First-principles data

Crystal & Space group & Case & Method & Density of states within about 0.2 eV of the Fermi energy [states/eV per atom] \\
\hline
Pd$_2$GeSi(100) surface & P2$_1$, No. 4 & film 14.8 angstroms in thickness & RPBE & 0.350 \\
Ti$_2$CN(010) surface & Pmmn, No. 59 & film 8.5 angstroms in thickness & DFT (PBEsol) & 0.212 \\